At the HSE06 level, interstitial H near the monoclinic HfO2(001)/amorphous SiO2 interface (3.2 Å inside a-SiO2 from interface 2, coordinated by 1 O (q = +1) or 1 Si (q = -1)) (remark: one site in one model; one charge is only metastable; its depth differs with its charge; this method missed its lab check) shows a transition level above valence band of monoclinic HfO2 (+1/0) of 5.97 eV, a transition level below conduction band of monoclinic HfO2 (+1/0) of -0.29 eV, a transition level above valence band of amorphous SiO2 (+1/0) of 6.58 eV and a transition level below conduction band of amorphous SiO2 (+1/0) of 0.89 eV.
At the r²SCAN ΔSCF on r²SCAN+rVV10 geometries level, a Ge atom (in GeH3; bonded to 3 H, and to 3 Mo of the surface) of reacted GeH4 (split into GeH3 (on Mo) and H (on Mo)) on Mo(110) with one threefold-site O atom per two top-layer Mo atoms (2×1 periodicity) (surface concentration Γ = 0.89 nm⁻²) (remark: its lab check passed, but had no case like this; a 3p hole stands in for the 3d one; other products may be lower) shows a core-level Ge 3d5/2 binding energy (from the Fermi level, calibrated to one measured line) of 29.17 eV.
According to harmonic transition-state theory on r²SCAN+rVV10//rev-vdW-DF2, the dissociation step Mo(NH3)F6(ad) → MoF6(ad) + NH3(ad) on β-Mo2N(001) with mixed Mo/N termination (remark: the same calculation in rev-vdW-DF2 missed its lab check on barriers; may include the slab's own magnetism; the program warned about an electronic state; a lower minimum than the products' lies just after the saddle) has a log10 of the backward rate constant in s⁻¹ (300 °C, per site at unit coverages) of 5.0.
According to r²SCAN+rVV10, the reaction Si-O + H2O → Si-OH + H-O of one molecule with one Si-O bond in Si32C16O48H32 supercell representing OSG (SiCOH) with one CH2 bridge per three oxygen bridges (in the final state after cleaving one typical 1.64 Å bond of a 131° Si–O–Si bridge, attacked Si center with 2 O and 2 C ligands, leaving O linked to 2 Si) (remark: the glass is a bond-switching model) has a distance from the attacked Si to the leaving O of 3.08 Å, a distance from the attacked Si to the molecule's O of 1.65 Å, a distance from the molecule's O to the transferred H of 3.39 Å and a distance from the leaving O to the transferred H of 0.97 Å.